DFT results

PET-MAD-S 1.6 (machine-learned potential) run on Ba2CaTi3F18 (space group Immm) finished: mean atomic volume = 21 Å³ per atom
vdW-DF-cx run on Ag1 Co4 Hf1 (space group F-43m) finished: electronic density of states near the Fermi level (within about 0.4 eV) = 1.253 states/eV per atom, spin polarization ratio near the Fermi energy = -60.67 %, maximum atom-resolved spin moment = 1.278 μ_B
hybrid DFT (HSE06) run on Ag7 Au2 (space group C2/m) finished: calculated electronic band gap = 0.0 eV
DFT (r2SCAN) run on Co2NiPtCu6 (space group Pm) finished: compression modulus = 185 GPa
r2SCAN+D3(BJ) run on Sb2Se3 (space group P21/c) finished: hole eff. mass (directional harmonic avg.) = 0.495 m_0
mBEEF run on C2 N2 Nb3 Ta1 (space group P-6m2), neutral Nb monovacancy (next to 3 C and 3 N), 32-atom cell finished: electronic density of states near the Fermi level (within about 0.4 eV) = 0.316 states/eV per atom
DFT (PBEsol) run on Ag1 Bi1 Sr1 (space group F-43m), (110) face, 7.5 Å film finished: CBM depth below vacuum = 3.5 eV
DFT (LDA) run on Al2 Ge4 La1 Sr2 (space group C2/m) (remark: doubtful: it includes the strain energy of another functional's geometry) finished: enthalpy of mixing ΔH_mix from the C2/m end members Sr3Al2Ge4 and La3Al2Ge4 = 28.96 meV/atom